Calculated properties

| Formula | Symmetry | Functional | Total magnetic moment per atom [μ_B/atom] |
|---|---|---|---|
| AgCrS2 | R3m | r2SCAN meta-GGA | 0.00 |
| BaCuSbH | P4/nmm | r2SCAN+rVV10 | 0.00 |
| Li4RhH4 | I4/m | r2SCAN meta-GGA | 0.00 |
| Ba2V2O5 | P4/mmm | r2SCAN meta-GGA | 0.00 |
| ordered Rb0.75Na2.25Bi | Pm-3m | r2SCAN+rVV10 | 0.00 |
| Ra2Pb | Pnma | HSE06 hybrid DFT | 0.00 |
| Ca4GeN4 | I-4 | r2SCANh | 0.00 |
| FePtSb6 | C2/m | r2SCAN meta-GGA | 0.00 |
| W2OsIr | Pmm2 | r2SCAN meta-GGA | 0.00 |
| GaGe8As | Imm2 | HSE06 hybrid DFT | 0.00 |
| Re2IrAl2 | I4/mmm | r2SCAN meta-GGA | 0.00 |
| Ag2BiZn2GaTe2O12 | I41/acd | r2SCAN meta-GGA | 0.00 |